Simulation summary

V_O + 2 F near the m-HfO2(001)/a-SiO2 interface, 0.6 Å into the amorphous SiO2 from interface 1 / HISS (remark: one site in one model; not checked against measurements) / EB (positive = exothermic binding) from 2 atomic F, same charge +2 on both sides of the reaction: 4.71 eV / EB (positive = exothermic binding) from 2 atomic F, same charge +1 on both sides of the reaction: 8.51 eV / EB (positive = exothermic binding) from 2 atomic F, same charge 0 on both sides of the reaction: 11.26 eV / EB (positive = exothermic binding) from 2 atomic F, same charge -1 on both sides of the reaction: 11.03 eV / EB (positive = exothermic binding) from 2 atomic F, same charge -2 on both sides of the reaction: 12.22 eV / binding energy (positive if bound) relative to 2 free F atoms (Fermi level at the VBM of monoclinic HfO2): 4.71 eV